Computed values

PW6B95-D3(BJ)//ωB97X-D3(BJ) run on gaseous Co(SiH2Cl)(tmeda)Cl, tmeda: tetramethylethylenediamine finished: energy of the doublet relative to the quartet = 35.7 kJ/mol